ZrSiC2 (No. 186) by SCAN -> E_f -0.11 eV atom⁻¹